DFT results

C15 LuRh2 in Fd-3m
functional: r²SCAN
ω_log (r2SCAN): 12.8 meV
λep⟨(ħω)²⟩: 82 meV²